DFT results

formula; system; method; remark; result
O vacancy near the interface of SiO2 on the polar faces of 4H-SiC; 3.1 Å into the amorphous SiO2 from interface 1, the Si face, (0001), of 4H-SiC against SiO2, total charge 0, reaction: Si-Si + H2 → Si-H + H-Si; r²SCAN + transition-state theory with a kT/h prefactor; "one path at one site in one model; not checked against measurements"; "order of magnitude, log10(k/s⁻¹), of the forward rate with zero-point vibrational energy correction at 125 °C -7.3; order of magnitude, log10(k/s⁻¹), of the forward rate with zero-point vibrational energy correction at 400 °C 1.2; decadic logarithm of the ZPVE-corrected rate constant of the reverse reaction in s⁻¹ at 125 °C -17.0; decadic logarithm of the ZPVE-corrected rate constant of the reverse reaction in s⁻¹ at 400 °C -4.5"
near-interface N vacancy in Al2O3/Al0.25Ga0.75N(0001); 4.0 Å into the Al0.25Ga0.75N from interface 1, the Ga face, (0001), of Al0.25Ga0.75N against Al2O3, total charge +2, reaction: H in the N vacancy → the vacancy + H on a nearby anion; r²SCAN + transition-state theory with a kT/h prefactor; "one path at one site in one model; not checked against measurements"; "order of magnitude, log10(k/s⁻¹), of the forward rate with zero-point vibrational energy correction at 125 °C -15.9; order of magnitude, log10(k/s⁻¹), of the forward rate with zero-point vibrational energy correction at 400 °C -3.9"
dangling bond on an N atom bonded to two Si and one Ga, near Si3N4/polar-GaN interfaces; 1.3 Å into the amorphous Si3N4 from interface 1, the Ga face, (0001), of GaN against Si3N4, total charge 0, reaction: N-H + H′2 → N-H′ + HH′; r²SCAN+rVV10 + transition-state theory with a kT/h prefactor; "one path at one site in one model; an end point may not be fully relaxed; more than one step, with one saddle converged; not checked against measurements"; "order of magnitude, log10(k/s⁻¹), of the forward rate with zero-point vibrational energy correction at 125 °C -0.1; order of magnitude, log10(k/s⁻¹), of the forward rate with zero-point vibrational energy correction at 400 °C 5.4"
oxygen vacancy (V_O) close to the interface between amorphous HfO2 and amorphous InGaZn4O7; 2.0 Å into the amorphous InGaZn4O7 from interface 2, total charge +2, reaction: H in the O vacancy + H on a nearby anion → the vacancy + H2; r²SCAN + transition-state theory with a kT/h prefactor; "one path at one site in one model; the H2 is bound to the site; not checked against measurements"; "order of magnitude, log10(k/s⁻¹), of the forward rate with zero-point vibrational energy correction at 125 °C -6.7; order of magnitude, log10(k/s⁻¹), of the forward rate with zero-point vibrational energy correction at 400 °C 1.6; decadic logarithm of the ZPVE-corrected rate constant of the reverse reaction in s⁻¹ at 125 °C 4.4; decadic logarithm of the ZPVE-corrected rate constant of the reverse reaction in s⁻¹ at 400 °C 8.1"
a Si dangling bond (backed by three N) near the interface of Si3N4 on the polar faces of Al0.25Ga0.75N; 1.0 Å into the amorphous Si3N4 from interface 2, the N face, (000-1), of Al0.25Ga0.75N against Si3N4, total charge 0, reaction: Si• + H2 → Si-H + H; HISS + transition-state theory with a kT/h prefactor; "one path at one site in one model; not checked against measurements"; "order of magnitude, log10(k/s⁻¹), of the forward rate with zero-point vibrational energy correction at 125 °C 7.5; order of magnitude, log10(k/s⁻¹), of the forward rate with zero-point vibrational energy correction at 400 °C 9.9"
SiO2 on Si0.75Ge0.25(110) coherently strained to Si; Si dangling bond (backed by three Si, a centre of the Pb family) near the interface, 0.9 Å into the Si0.75Ge0.25 from interface 1, total charge 0, reaction: Si• + H2 → Si-H + H; LC-ωPBE + transition-state theory with a kT/h prefactor; "one path at one site in one model; the released atom ends up bonded, not free; the reactants have a lower arrangement; the same calculation in HSE06 missed its lab check"; "order of magnitude, log10(k/s⁻¹), of the forward rate with zero-point vibrational energy correction at 125 °C -0.8; order of magnitude, log10(k/s⁻¹), of the forward rate with zero-point vibrational energy correction at 400 °C 5.0"
O vacancy near the amorphous Al2O3/β-Ga2O3(-201) interface; 6.0 Å into the β-Ga2O3 from interface 1, total charge +1, reaction: H in the O vacancy → the vacancy + H on a nearby anion; r²SCAN + transition-state theory with a kT/h prefactor; "one path at one site in one model; not checked against measurements"; "order of magnitude, log10(k/s⁻¹), of the forward rate with zero-point vibrational energy correction at 125 °C -9.2; order of magnitude, log10(k/s⁻¹), of the forward rate with zero-point vibrational energy correction at 400 °C 0.0; decadic logarithm of the ZPVE-corrected rate constant of the reverse reaction in s⁻¹ at 125 °C 6.7; decadic logarithm of the ZPVE-corrected rate constant of the reverse reaction in s⁻¹ at 400 °C 9.5"
near-interface Si dangling bond (back bonds: 2 Si, 1 O) in Al2O3 on Si(001); 0.6 Å into the Si from interface 1, the upper (001) face of Si against Al2O3, total charge 0, reaction: Si• + HF → Si-F + H; LC-ωPBE + transition-state theory with a kT/h prefactor; "one path at one site in one model; a route with other bond changes is lower; the released atom ends up bonded, not free; not checked against measurements"; "order of magnitude, log10(k/s⁻¹), of the forward rate with zero-point vibrational energy correction at 125 °C -8.2; order of magnitude, log10(k/s⁻¹), of the forward rate with zero-point vibrational energy correction at 400 °C 0.7; decadic logarithm of the ZPVE-corrected rate constant of the reverse reaction in s⁻¹ at 125 °C -12.5; decadic logarithm of the ZPVE-corrected rate constant of the reverse reaction in s⁻¹ at 400 °C -1.9"